Simulation summary

crystal; space group; system; theory; result
triclinic CaFeP2O7; P-1; -; r²SCAN+U shifted to the HSE06 gap; "index of refraction at 589 nm for light polarized 34° from the c-axis 1.67; refractive index n at 53° from [100] (λ = 589 nm) 1.69; refractive index at 589 nm in a direction 28° from the b axis 1.71"
tetragonal TmBi2O4Cl; P4/mmm; -; r²SCAN shifted to the HSE06 gap; "refractive index extrapolated to infinite wavelength 2.21; optical permittivity ε_opt 4.90; real part of the complex refractive index at 589 nm 2.29; Δn (long-wavelength limit) 0.073; Δn at 589 nm 0.065; direct absorption edge (α = 1 μm⁻¹) 2.94 eV"
orthorhombic MnIrO4; Pnc2; -; r²SCAN+U; magnetic moment 0.34 Bohr magnetons per atom
Rb2Np3ZrO12; R-3m; -; r²SCAN+U; "V_zz at the Rb nucleus 0.069 ×10²¹ V/m²; asymmetry parameter of the electric field gradient at Rb 0.03; absolute value of the nuclear quadrupole coupling constant of rubidium 0.222 MHz; position of the highest-frequency peak in the rubidium NQR spectrum 0.111 MHz; V_zz at the Zr nucleus 1.68 ×10²¹ V/m²; asymmetry parameter of the electric field gradient at Zr 0.01"
tetragonal Bi2PdO4; I4cm; -; r²SCAN; "number of 6s electrons per bismuth atom in filled states 1.7; mean energy of the filled bismuth 6s states measured from the Fermi level -10.82 eV; number of 6p electrons per bismuth atom in filled states 1.5; mean energy of the filled bismuth 6p states measured from the Fermi level -5.38 eV; number of 4d electrons per palladium atom in filled states 8.5; mean energy of the filled palladium 4d states measured from the Fermi level -3.32 eV"
rhombohedral Ni2MnFe3(PO4)6; R3; -; r²SCAN+U; "number of 3d electrons per nickel atom in filled states 8.1; mean energy of the filled nickel 3d states measured from the Fermi level -2.88 eV; number of 3d electrons per manganese atom in filled states 4.8; mean energy of the filled manganese 3d states measured from the Fermi level -4.49 eV; number of 3d electrons per iron atom in filled states 5.6; mean energy of the filled iron 3d states measured from the Fermi level -5.76 eV"
HfFe3Ge2; P63/mmc; -; r²SCAN; "ε_1 at 633 nm -3.7; imaginary relative permittivity (2nk) at 633 nm 22"
delta′-LiAl3; Pm-3m; -; r²SCAN; "interband ε_2 at 3 eV 13; interband ε_2 at 5 eV 2.1"
tetragonal CuMnTe4O10; P42/nbc; -; r²SCAN+U; B_0 54 GPa
Co2Ni6Cu3; R-3m; -; r²SCAN; site-resolved magnetic moment (Co) 2.00 μ_B
trigonal SrSnIrO6; P-31c; tin-119 Mössbauer spectra; r²SCAN; "δ_IS (Sn, rel. to CaSnO3 or SnO2) 0.35 mm/s; ΔE_Q(Sn) -0.47 mm/s; V_zz at the Sn nucleus 5.65 ×10²¹ V/m²; asymmetry parameter of the electric field gradient at Sn 0.05"
KLiBeS2; I-4m2; -; r²SCAN; "m* of holes parallel to the (001) plane 1.1 m_0; hole effective mass along the c axis 2.7 m_0"
Sc3ZnO; P63/m; -; r²SCAN; "mean Bader effective charge Q_B of Sc 1.33 e; mean Bader effective charge Q_B of Zn -2.40 e; mean Bader effective charge Q_B of O -1.52 e"
cubic MnCoIrSi; F-43m; -; r²SCAN; calculated energy gap 0.00 eV
tetragonal Sr2Ni3PtSb4; P-4m2; -; r²SCAN; "interband ε_2 at 0.5 eV 59; interband ε_2 at 0.75 eV 41; interband ε_2 at 1 eV 26; interband ε_2 at 1.25 eV 20; interband ε_2 at 1.5 eV 13; interband ε_2 at 2 eV 8.9"
V3Mn2Al; P4mm; -; r²SCAN; magnetic moment 0.43 Bohr magnetons per atom
tetragonal CaRh2Ga2; I4/mmm; -; r²SCAN; "ε_1 at 633 nm -2.7; imaginary relative permittivity (2nk) at 633 nm 18"
tetragonal Co2Ni; I41/amd; -; r²SCAN; magnetic moment 1.46 Bohr magnetons per atom
rhombohedral Ni2FeTi3(PO4)6; R3; -; r²SCAN+U; "mean Bader effective charge Q_B of Ni 1.47 e; mean Bader effective charge Q_B of Fe 1.61 e; mean Bader effective charge Q_B of Ti 2.48 e; mean Bader effective charge Q_B of P 3.90 e; mean Bader effective charge Q_B of O -1.47 e"
orthorhombic YPd; Cmcm; -; r²SCAN; "elastic stiffness constant C11 106 GPa; elastic stiffness constant C12 61.5 GPa; elastic stiffness constant C13 76.6 GPa; elastic stiffness constant C22 136 GPa; elastic stiffness constant C23 84.4 GPa; elastic stiffness constant C33 122 GPa"
orthorhombic Sr3Au2Sn3; Cmcm; -; r²SCAN; "mean Bader atomic volume of strontium 20.5 Å3; mean Bader atomic volume of gold 31.8 Å3; mean Bader atomic volume of tin 34.0 Å3"
MoOF4; P21/c; -; r²SCAN+rVV10; "rate of change of the band gap with pressure -62.1 meV/GPa; calculated derivative of the band gap with respect to ln V 1.04 eV; calculated derivative of the smallest direct gap with respect to ln V 0.92 eV; hydrostatic bulk modulus 16.8 GPa"
tetragonal HfZrNbPd; P4mm; -; r²SCAN; "mean Bader atomic volume of hafnium 16.2 Å3; mean Bader atomic volume of zirconium 16.0 Å3; mean Bader atomic volume of niobium 21.4 Å3; mean Bader atomic volume of palladium 22.8 Å3"
cubic LaYMgGa; F-43m; -; r²SCAN; "Drude plasma frequency 2.75 eV; Fermi velocity v_F (rms) 3.41 ×10⁵ m/s; ρ_0 × λ 24.1 ×10⁻¹⁶ Ω m²"